Calculations on CdI2-type MgI2 (P-3m1, trigonal) with rev-vdW-DF2 yield a density of 4.49 g/cm³ and an energy above competing phases of -588 meV/atom. In the lab, it shows a density of 4.43 g/cm³ (298 K). With r²SCAN+rVV10, we obtain for CuAlTeS (I212121) a density of 4.65 g/cm³, an energy above competing phases of 70 meV/atom and a cohesive energy of 3.98 eV/atom. Calculations on La3Bi2S (P-3m1) with r2SCAN yield a density of 7.30 g/cm³, an energy above competing phases of 57 meV/atom, a cohesive energy of 4.85 eV/atom and a states at Fermi level of 0.38 per eV per atom. With HSE06, we obtain for ErAgTe2 (P3m1) a density of 6.97 g/cm³ and an energy above competing phases of 13 meV/atom. In experiments on it, the density is 7.8 g/cm³ (trigonal, CuScS2 type, single crystal, X-ray).